Calculated properties

W2Mo2NbCrC6 (Cm), -1.2% biaxial strain in the (001) plane by optB88-vdW -> average DOS within approximately ±0.4 eV of the Fermi level 0.361 states/eV per atom
TiPdNi2Ge2 (P4mm) by HSE06 -> bulk modulus B0 156 GPa
Sn₄Ge₂S₃Te₃ (#10), at 6 GPa by HSE06 -> calculated bandgap 0.00 eV
ilmenite-type MnGeO₃ (#148), -0.5% biaxial strain in the (0001) plane by r²SCAN+rVV10 -> calculated smallest valence-to-conduction band gap at the same k-point 2.168 eV
SiO₂ (#87), on the lattice of GeO2 by r²SCAN -> mean nearest-neighbour (NN) spacing 1.825 Å, average distance from the Si site to its 6 nearest neighbors 1.871 Å
InScB2N4 (P3m1) by PBEsol -> effective mass of electrons 0.41 m_e
KNp₂S₆ (#71) by PBEsol -> average DOS within approximately ±0.2 eV of the Fermi level 1.355 states/eV per atom, spin polarization near EF 99.93 %, max. atomic spin moment ms 3.479 Bohr magnetons
WMo₂Te₆ (#187) by vdW-DF3-opt1 -> atomic volume 26.2 Å³ per atom
MnPtAu₂ (#123) by PET-OMat-S (machine-learned potential) (remark: not the ground state; without LO-TO splitting) -> ω_max(Γ) 180 cm^-1
chalcopyrite CdSnAs₂, -1% uniaxial strain along [100] by optPBE-vdW -> atomic volume 29.8 Å³ per atom
ZnHfN₂ (#156) by PBEsol -> elastic constant C33 379.1 GPa, elastic constant C44 54.95 GPa, Poisson's ratio (Voigt–Reuss–Hill average) 0.303, polycrystalline longitudinal sound velocity 5.849 km/s, aggregate shear-wave velocity VS 3.111 km/s, Debye temperature ΘD from the average sound velocity 454.0 K
Be₈CoIrAl₂ (#115), -1% uniaxial strain along [100] by r²SCAN -> atomic volume 9.0 Å³ per atom
Cd₃HfRh₈ (#156) by LDA -> average DOS within approximately ±0.4 eV of the Fermi level 0.802 states/eV per atom
Pt₇Pb (#225), -2% biaxial strain in the (110) plane by SevenNet-0 (machine-learned potential) -> atomic volume 16.4 Å³ per atom
PtNiCu₃Al₅ (#99) by MACE-MPA-0 (machine-learned potential) -> G_VRH 27.54 GPa, VRH Young's modulus 77.67 GPa, elastic constant C11 147.4 GPa, elastic constant C12 141.0 GPa, elastic constant C13 142.4 GPa, elastic constant C33 150.1 GPa
ordered Rb₀.₇₅K₀.₂₅Na₀.₅Li₀.₅Te (#42) by HSE06 -> calculated bandgap 2.93 eV